| Formula | Space group | Method | Remark | Result |
|---|---|---|---|---|
| Fm-3m Pt(111) on Pm-3n Mo3Ga(110), fit 2 | - | r2SCAN+rVV10 | - | work of separation 5.51 J/m²; shortest distance across 2.56 Å; contact potential 1.89 eV |
| Ba2ZnAs2(010)/tin dioxide (110) junction | - | r2SCAN+rVV10 with HSE06 band edges | - | valence offset (film less substrate) 3.52 eV; conduction offset (film less substrate) 1.79 eV |
| niobium diselenide (0001) on top of beryllium selenide (100), coincidence cell 3 | - | r2SCAN+rVV10 with HSE06 band edges | this method failed a lab check: a barrier's change between two metals on one substrate | electron barrier 3.12 eV; hole barrier 0.215 eV |
| BHf9W4 | P63/mmc | DFT-r2SCAN | - | density 14.47 g/cm³; energy above competing phases 12 meV/atom; cohesive energy 6.98 eV/atom; states at Fermi level 0.54 per eV per atom |
| rhombohedral barium titanate (11-20)/cadmium tin phosphide (110) junction | - | r2SCAN+rVV10 with HSE06 band edges | - | valence offset (film less substrate) -3.29 eV; conduction offset (film less substrate) -0.823 eV |
| ceria(111)/calcium iodide (0001) junction | - | r2SCAN+rVV10 with HSE06 band edges | - | valence offset (film less substrate) -0.192 eV; conduction offset (film less substrate) -0.994 eV |
| cobalt disulfide (100) on top of silicon disulfide (010) | - | r2SCAN+rVV10 | this method failed a lab check: work of separation | work of separation 0.431 J/m² |
| distrontium silicide (100)/yttrium nitride (100) junction | - | r2SCAN+rVV10 with HSE06 band edges | - | valence offset (film less substrate) 1.48 eV; conduction offset (film less substrate) 1.21 eV |
| HfRu(100) on top of Sr3SiO(010) | - | r2SCAN+rVV10 | this method failed a lab check: work of separation | work of separation 1.56 J/m² |
| P63/mmc SrCuAs(0001) on R3m Sb2TeSe2(0001) | - | r2SCAN+rVV10 | - | work of separation 0.903 J/m²; shortest distance across 3.37 Å |
| lead(110) on top of dicalcium silicate (100) | - | r2SCAN+rVV10 | - | shortest distance across 2.52 Å; interface dipole 1.90 eV |
| Fm-3m Al(110) on I-42d CuInS2(110) | - | r2SCAN+rVV10 | - | shortest distance across 2.26 Å; interface dipole -1.01 eV |
| P63/mmc Sr(0001) on Pnnm CrB4(100) | - | r2SCAN+rVV10 | - | work of separation 2.90 J/m²; shortest distance across 2.56 Å; contact potential -1.58 eV |
| W0.5Mo0.5S2/BiBrTe vdW heterojunction | - | HSE06 with r2SCAN's spin-orbit shift | - | calculated lower sheet's gap 1.41 eV; calculated upper sheet's gap 2.05 eV |
| hexagonal gallium nitride (0001)B on top of hexagonal molybdenum disulfide (0001), coincidence cell 2 | - | r2SCAN+rVV10 | - | work of separation 0.662 J/m²; shortest distance across 2.33 Å; interface dipole 0.327 eV |
| titanium digermanide contact to CdZnTe2(110) | - | r2SCAN with HSE06 band edges | this method failed a lab check: a barrier's change between two contacts on one III–V crystal; this method failed a lab check: a barrier's change between two nitrides or other such compounds on Si or Ge | electron barrier 0.517 eV; hole barrier 0.960 eV |